Computed values

[PBEsol interface line-up with HSE06 oxide band edges] WC/HfO2 (2.3 nm)/SiO2 (0.5 nm) with 1 Y in the cap plane and 3 N in the oxygen plane: metal gate EWF = 4.57 eV